DFT results

AuAlSe2O8 (C2/m) by PBEsol -> atomic volume 15.0 Å³ per atom